Computed values

1. W (110), bare, reaction MoO2Br2 → MoO2Br* + Br*, 1.13 nm² cell, gas at 10 Pa: transition-state theory on rev-vdW-DF2//r2SCAN+rVV10 (remark: this method missed its lab check on sticking probabilities; a higher saddle may lie on the way; a lower, reacted state exists; the saddle may be that of another motion) common logarithm of the forward reaction rate coefficient (per second, from the adsorbed state) at 250 °C 12.3, common logarithm of the rate coefficient for the reverse process (per second) at 250 °C 11.2, log10 of the gross forward rate per site in s⁻¹ at 250 °C, not corrected for the reverse reaction 4.1
2. amorphous HfO2 with 6.7 OH/nm², reaction O-[C3H9Si]* + GaMe3 → O-GaMe2* + [C3H9Si]Me (GaMe3 = trimethylgallium) at a full inhibitor layer of (dimethylamino)trimethylsilane (bound by SiMe3(NMe2) + H* → SiC3H9* + C2H7N; 2.5 per nm²), less one molecule per cell,, 1.19 nm² cell: r2SCAN+rVV10 (remark: not checked against measurements; one patch of a glass that a learned potential made) transition-state energy relative to the separated reactants 1.22 eV, activation barrier relative to the adsorbed state 2.31 eV, adsorbed-product state energy with respect to the isolated reactants -0.26 eV, overall energy change of reaction from isolated reactants to isolated products 0.21 eV
3. bare Ru(0001), H2O adsorbed on a full inhibitor layer of CF3COOH (bound by CF3COOH → C2O2F3* + ½ H2; 6.3 per nm²), 1.57 nm² cell, gas at 10 Pa: transition-state theory on optB88-vdW//r2SCAN+rVV10 (remark: r2SCAN+rVV10 missed its lab check on layers' densities and losses) log10(θ) at adsorption-desorption equilibrium for the intact molecule, 250 °C, reactions ignored -3.1
4. bare cubic TaN(100), distorted, reaction HfCpCl3 → C5H4Cl3Hf* + H* (by C-H scission, with the H going to the surface's N; HfCpCl3 = trichloro(cyclopentadienyl)hafnium), 1.54 nm² cell: r2SCAN+rVV10 (remark: this method missed its lab check on barriers; a structure isn't fully relaxed; its electronic state is in doubt; the ideal slab's distortion is peculiar to this cell) activation barrier relative to the adsorbed state 1.35 eV
5. wurtzite CoO(0001) with 5.7 bridging OH per nm² (a model of cobalt's native oxide), reaction [C4H9O3P]H* + Hf(NMe2)4 → [C4H9O3P]Hf(NMe2)3* + HNMe2 (Hf(NMe2)4 = tetrakis(dimethylamido)hafnium) at a full inhibitor layer of butylphosphonic acid (bound by BuPO3H2 → PC4H10O3* + H*; 2.8 per nm²), 1.40 nm² cell, gas at 10 Pa: transition-state theory on HSE06-D3(BJ)//r2SCAN+rVV10 (remark: not checked against measurements; a chelated product may be lower; a surface atom is drawn up, over an unknown barrier; an upper limit; with estimated vibrations) lg(r_net / s⁻¹) per site, competing pathways excluded, T = 150 °C 4.1, lg(r_net / s⁻¹) per site, competing pathways excluded, T = 250 °C 4.1, lg(r_net / s⁻¹) per site, competing pathways excluded, T = 350 °C 4.0
6. amorphous SiO2 with 4.1 OH/nm², (1,3-cyclohexadiene)(methylcyclopentadienyl)iridium adsorbed on a full inhibitor layer of (dimethylamino)trimethylsilane (bound by SiMe3(NMe2) + H* → SiC3H9* + C2H7N; 2.8 per nm²), less one molecule per cell,, 1.45 nm² cell, gas at 10 Pa: transition-state theory on HSE06-D3(BJ)//r2SCAN+rVV10 (remark: not checked against measurements; one patch of a glass that a learned potential made; the slab has a lower form; with estimated vibrations) log10(θ) at adsorption-desorption equilibrium for the intact molecule, 250 °C, reactions ignored -7.7
7. clean TiN (100) facet, bis(ethylcyclopentadienyl)ruthenium adsorbed on a full inhibitor layer of 1-octanethiol (bound by OctSH → C8H17S* + ½ H2; 5.6 per nm²), less one molecule per cell,, 1.78 nm² cell, gas at 10 Pa: transition-state theory on optB88-vdW//r2SCAN+rVV10 (remark: not checked against measurements; the reference layer relaxed to a lower form; with estimated vibrations) log10(θ) at adsorption-desorption equilibrium for the intact molecule, 250 °C, reactions ignored -7.5
8. hydroxylated hexagonal La2O3(0001), with 10.0 OH per nm², reaction O-H* + Ru(EtCp)2 → O-Ru(EtCp)* + EtCpH (Ru(EtCp)2 = bis(ethylcyclopentadienyl)ruthenium) at a full inhibitor layer of butanethiol (bound by BuSH + OH* → C4H9S* + H2O; 5.8 per nm²), 1.20 nm² cell, gas at 10 Pa: transition-state theory on r2SCAN+rVV10 (remark: not checked against measurements; crowded by its periodic images; from a constrained structure, not a true saddle; the final products' energy is unknown; the slab has a lower form; the surface has many forms, and lower ones may exist; with estimated vibrations) lg(r_net / s⁻¹) per site, competing pathways excluded, T = 150 °C -144.5, lg(r_net / s⁻¹) per site, competing pathways excluded, T = 250 °C -117.2, lg(r_net / s⁻¹) per site, competing pathways excluded, T = 350 °C -98.6
9. bare Mo(110), reaction InCp → C5H4In* + H* (by C-H scission; InCp = (cyclopentadienyl)indium) at a full inhibitor layer of butanethiol (bound by BuSH → C4H9S* + ½ H2; 5.9 per nm²), 1.54 nm² cell: rev-vdW-DF2//r2SCAN+rVV10 (remark: not checked against measurements; the inhibitors move aside, over an unknown barrier; the top may be a constrained point on the way into the layer) transition-state energy relative to the separated reactants 2.93 eV, increase in TS energy caused by the inhibitor, relative to the uninhibited surface, each at its best site 4.92 eV
10. Cu (111), bare, reaction HfCl4 → HfCl3* + Cl* at a full inhibitor layer of diethyl disulfide (bound by Et2S2 → 2 C2H5S*; 2.7 per nm²), 1.48 nm² cell, gas at 10 Pa: transition-state theory on optB88-vdW//r2SCAN+rVV10 (remark: not checked against measurements; an unconfirmed saddle; the inhibitors move aside, over an unknown barrier; the product can fall back, so it assumes a further step that takes 1 s; with estimated vibrations) lg(r_net / s⁻¹) per site, competing pathways excluded, T = 150 °C -9.0, lg(r_net / s⁻¹) per site, competing pathways excluded, T = 250 °C -9.6, lg(r_net / s⁻¹) per site, competing pathways excluded, T = 350 °C -10.0
11. amorphous TiO2 with 4.1 OH per nm², carrying the product of O-H* + Ru(chd)(CO)3 → O-Ru(CO)3(chd·H)*, reaction Ru(CO)3(chd·H)* + H2 → RuH(CO)3(chd·H)* + H* (with that H on an atom that held the fragment), 1.46 nm² cell, gas at 10 Pa: transition-state theory on HSE06-D3(BJ)//r2SCAN+rVV10 (remark: not checked against measurements; one patch of a glass that a learned potential made; the product can fall back, so it assumes a further step that takes 1 s; the saddle may be that of another motion; with estimated vibrations) lg(r_net / s⁻¹) per site, competing pathways excluded, T = 150 °C -12.3, lg(r_net / s⁻¹) per site, competing pathways excluded, T = 250 °C -11.4, lg(r_net / s⁻¹) per site, competing pathways excluded, T = 350 °C -11.3, lg(r_net / s⁻¹) per site, competing pathways excluded, T = 450 °C -11.3
12. model native oxide of Mo: a-MoO3, 4.1 OH nm⁻², reaction Ru(PhEt)(Et-chd) → C16H21Ru* + H* (by C-H scission; Ru(PhEt)(Et-chd) = (1-ethyl-1,4-cyclohexadiene)(ethylbenzene)ruthenium), 1.46 nm² cell: rev-vdW-DF2//r2SCAN+rVV10 (remark: not checked against measurements; one patch of a glass that a learned potential made) adsorbed-product state energy with respect to the isolated reactants -1.17 eV
13. bare Mo(110) versus hydroxylated wurtzite ZnO(0001), with 5.6 bridging OH per nm², initial uptake of MoCl5 with no inhibitor, precursor at 10 Pa: transition-state theory on optB88-vdW//r2SCAN+rVV10 (no better than guessing on published processes) (remark: r2SCAN+rVV10 missed its lab check on sticking probabilities; first steps on ideal surfaces, not a film's selectivity; this approach missed its lab check on selectivity; uptake on Mo(110) may be too high; uptake on ZnO may be too high) lg of the substrate-to-substrate uptake rate ratio, Mo(110) divided by ZnO, T = 250 °C 0.0, lg of the substrate-to-substrate uptake rate ratio, Mo(110) divided by ZnO, T = 400 °C 0.0, lg of the substrate-to-substrate uptake rate ratio, Mo(110) divided by ZnO, T = 550 °C 0.0
14. Pt (111), bare, reaction C4H7O* → C3H7* + CO* at a full inhibitor layer of butanal (bound by butanal → C4H7O* + ½ H2; 5.4 per nm²), 1.67 nm² cell: transition-state theory on optB88-vdW//r2SCAN+rVV10 (remark: r2SCAN+rVV10 missed its lab check on layers' densities and losses; the reference surface relaxed to a lower form; with estimated vibrations) log10 k_fwd (k_fwd in s⁻¹) at 250 °C -2.7
15. a-Si3N4 with an areal density of 4.3 per nm² for NH2 and 4.3 per nm² for NH, bis(cyclopentadienyl)dihydridomolybdenum adsorbed on a full inhibitor layer of acetic acid (bound by AcOH + NH2* → C2H3O2* + NH3; 4.3 per nm²), less one molecule per cell,, 1.16 nm² cell: transition-state theory on r2SCAN+rVV10 (remark: not checked against measurements; one patch of a glass that a learned potential made; the slab has a lower form; with estimated vibrations) Arrhenius parameter Ea of molecular desorption at 250 °C 0.76 eV, log10 of the prefactor of molecular desorption in s⁻¹ at 250 °C 17.0, log10[k_des,mol (s⁻¹)] at 150 °C 8.0, log10[k_des,mol (s⁻¹)] at 250 °C 9.7, log10[k_des,mol (s⁻¹)] at 350 °C 10.9